## β-bismuth tetratitanate
HSE06 results
mean distance from Bi to its 5 nearest neighbours: 2.345 Å